Simulation summary

| Compound | Symmetry | System | Method | Result |
|---|---|---|---|---|
| InAlTe2 | R3m | - | DFT-HSE06 | computed band gap 1.26 eV |
| MoCrP2 | P-6m2 | no spin | DFT-r2SCAN | bulk modulus 218 GPa |